DFT results

According to HSE06 hybrid DFT, a missing silicon atom in sinoite (Si<sub>2</sub>N<sub>2</sub>O) (charge -3, spin 1/2, about C1 symmetry, nucleus: Si with 3 N at 1.63 to 1.77 Å and 1 O at 1.65 Å, 3.01 Å from the atom with the most spin) (remark: the isotropic part lacks core polarization) has an isotropic ²⁹Si hyperfine coupling a of 9.71 MHz and an axial ²⁹Si hyperfine coupling b (A∥ = a + 2b) of 0.47 MHz. At the DFT-LDA level, Mg-doped wurtzite ZnO with Mg on 66.7% of cation sites (film orientation (0001), biaxial strain -2%, one Mg<sub>32</sub>Zn<sub>16</sub>O<sub>48</sub> SQS, switching path: uniform, via layered hexagonal) (remark: not checked against measurements) shows a switching barrier of 272.2 meV per formula unit and an energy of the reversed state relative to the start, with the dopants left in place of -0.3 meV per formula unit. At the binary-encounter-Bethe (BEB) theory on Hartree-Fock orbitals with an ωB97M-V threshold level, gaseous RuH (name: ruthenium monohydride) (remark: not checked against measurements; its ionization threshold is unsure; Hartree-Fock's electronic state may differ from DFT's) shows a total electron-impact ionization cross section at 10 eV of 0.321 Å², a total electron-impact ionization cross section at 12 eV of 0.927 Å², a total electron-impact ionization cross section at 15 eV of 2.13 Å², a total electron-impact ionization cross section at 20 eV of 3.70 Å², a total electron-impact ionization cross section at 30 eV of 5.42 Å² and a total electron-impact ionization cross section at 50 eV of 6.50 Å². At the LAK + Boltzmann transport with a constant mean free path level, Ca<sub>2</sub>Pd<sub>2</sub>In in #15 (r²SCAN geometry, b < c < a setting) (remark: the same calculation in r2SCAN missed its lab check; the mean Hall coefficient's sign depends on the scattering that is assumed) shows an ordinary weak-field Hall coefficient at 295 K (negative if electron-like) (averaged over directions) of 1.09 ×10⁻¹⁰ m³/C. At the r²SCAN ΔSCF on r²SCAN+rVV10 geometries level, a surface Ti atom (bonded to H and 5 N; 0.1 Å below the adsorbate-free surface's top heavy atom; one of 2 alike) beside intact adsorbed trisilylamine on bare TiN(100) surface (0.86 nm⁻² coverage) (remark: its lab check passed, but had no case like this; at best metastable, as a reacted form is lower) shows a core-level Ti 2p3/2 binding-energy shift (relative to the substrate's own line) of 0.08 eV, an initial-state part of the Ti 2p3/2 shift (relative to the substrate's own line) of 0.16 eV and a final-state (screening) part of the Ti 2p3/2 shift (relative to the substrate's own line) of -0.08 eV. According to r²SCAN+rVV10, an unsupported 8-cation-layer (011) slab cleaved from ferroelectric o-Hf<sub>0.5</sub>Zr<sub>0.5</sub>O<sub>2</sub> (Pca21) (polar axis along c, alternating Hf and Zr planes, 1 H<sub>2</sub>O adsorbed per 37 Å² surface cell on each side) (remark: not checked against measurements) has an energy of the crystal that it was cut from relative to the bulk monoclinic (P21/c) phase of 38.7 meV per cation. According to r²SCAN+rVV10, one Li atom on ideal, vacancy-free freestanding monolayer graphene (as adsorbed) has a Bader charge of Li of 0.92 e and a shortest Li-C distance of 2.24 Å. At the PW6B95-D3(BJ)//ωB97X-D3(BJ) level, the gas-phase protolysis MoO2Cl2 + HN(CH3)2 → MoO2(N(CH3)2)Cl + HCl (remark: the same calculation in ωB97M-V missed its lab check on activation energies) shows an activation enthalpy at 298 K (from separated reactants, singlet path) of 42.2 kJ/mol. According to DFT-LDA, Pca2₁ HfO<sub>2</sub> with 6.25% Sc on cation sites, compensated by vacancies on 1.56% of O sites (stress-free, single Hf<sub>30</sub>Sc<sub>2</sub>O<sub>63</sub> special quasirandom structure, collective polarization reversal through the Pbcm intermediate with oxygen crossing the cation planes) (remark: the same calculation in r2SCAN+rVV10 missed its lab check; real films switch at far lower fields) has an intrinsic coercive field from the path's steepest slope (forward) of 19.6 MV/cm and an intrinsic coercive field from the path's steepest slope (backward) of 19.4 MV/cm. According to r²SCAN-D4//ωB97X-D3(BJ), the gas-phase ion-pair formation e⁻ + YOF → YO⁺ + F⁻ + e⁻ (remark: not checked against measurements) has a thermochemical threshold energy at 0 K of 8.74 eV. According to r²SCAN+rVV10, reconstructed hydroxylated hexagonal La<sub>2</sub>O<sub>3</sub>(0001) (OH-terminated) with 5.0 OH/nm² replaced by F (1.20 nm² surface cell) (remark: from a provisional projection) has a mean ICOHP of the intact back bonds to O before the modification (surface La bonded to 2 F of the added atoms) of -3.08 eV and a mean ICOHP of the intact back bonds to O after the modification (surface La bonded to 2 F of the added atoms) of -3.11 eV. According to RPBE, phosphorus at the Σ3 (112)[1-10] symmetric tilt grain boundary in fcc rhodium (solute concentration at the boundary of 1 atom/0.71 nm²) (remark: only its sign in r2SCAN was checked against measurements) has a Rice-Wang change in the work of separation per solute atom (negative if embrittling) (solute at its most stable site on either fracture surface) of -0.91 eV. According to r2SCAN meta-GGA, scandium on a ruthenium site at an I2-type (0001) stacking fault in Ru in #194 (remark: not checked against measurements) has a segregation energy (on the site nearest the fault plane, negative if bound) of -0.600 eV. At the r²SCAN+rVV10 level, K/1H-WSe<sub>2</sub> monolayer with one upper-face Se monovacancy (one K atom, no substrate) (at its adsorption site for approach from above, sheet supercell of 80 atoms) shows a highest filled level relative to the vacuum (on the atom's side) of -4.00 eV and a lowest empty level relative to the vacuum (on the atom's side) of -3.35 eV. At the r²SCAN+rVV10 level, Al adsorbed on free-standing monolayer 1T-PtSe<sub>2</sub> (remark: depends on the cell's size; the same atoms are lower as another defect; not checked against measurements) shows a formation energy when neutral (from fcc Al) of 1.17 eV. At the r2SCAN meta-GGA level, an O vacancy with one H inside, in amorphous InGaO (cation ratio In:Ga = 1:2) (q = -1, H–Ga = 1.57 Å, H–In = 2.18 Å, nearest O at 2.73 Å from H) (remark: a learned potential made the glass; this method's wavenumbers just missed their lab check) shows a highest harmonic wavenumber of H of 1852 cm-1 and a Bader charge of H of -0.43 e.